Calculated properties

- Na2MnScSe4 (P2/m): hybrid DFT (HSE06) calculated E_gap 0.00 eV
- Cr2EuNaO8 (I-4m2): hybrid DFT (HSE06) calculated E_gap 3.13 eV
- Ga2Sr2BaSi2 (Immm): DFT (r2SCAN) calculated E_gap 0.00 eV
- NbV2O6 (P1): GW (G₀W₀@r²SCAN) calculated E_gap 1.29 eV
- SnBeN2 (Pna2_1): GW (G₀W₀@r²SCAN) calculated E_gap 2.80 eV
- CeSrBr6 (C2/m): hybrid DFT (HSE06) calculated E_gap 2.40 eV
- PuNpCe2P4 (P2/m): hybrid DFT (HSE06) calculated E_gap 0.00 eV
- Ba2V2O5 (P4/mmm): hybrid DFT (HSE06) calculated E_gap 0.20 eV
- CsLi2I2Cl (Cmcm): hybrid DFT (HSE06) calculated E_gap 5.13 eV
- C3H7KN8O4 (P-1): hybrid DFT (HSE06) calculated E_gap 4.29 eV
- C15H13N3O2 (P-1): hybrid DFT (HSE06) calculated E_gap 3.99 eV
- TlGeIO6 (P312): hybrid DFT (HSE06) calculated E_gap 3.00 eV
- BaCoIO6 (P312): hybrid DFT (HSE06) calculated E_gap 4.14 eV
- Ir9NiW2 (P4/mmm): DFT (r2SCAN) calculated E_gap 0.00 eV
- ZnRuCr (I4mm): DFT (r2SCAN) calculated E_gap 0.00 eV
- IrRhNiTa (Pmmm): DFT (r2SCAN) calculated E_gap 0.00 eV
- NbVS2 (Pnma): hybrid DFT (HSE06) calculated E_gap 0.00 eV
- Pd8Au (I4/mmm): DFT (r2SCAN) calculated E_gap 0.00 eV
- ZnNa6Cl8 (Fm-3m): hybrid DFT (HSE06) calculated E_gap 5.89 eV
- Nb2SbO6 (C2/c): hybrid DFT (HSE06) calculated E_gap 0.00 eV
- Zr3InN2 (P6_3/mmc): hybrid DFT (HSE06) calculated E_gap 0.00 eV
- BiAlCl6 (P21/c): hybrid DFT (HSE06) calculated E_gap 4.89 eV
- MnMoSrP2 (I-4m2): hybrid DFT (HSE06) calculated E_gap 0.00 eV
- Ag4SF2 (P2/m): hybrid DFT (HSE06) calculated E_gap 0.00 eV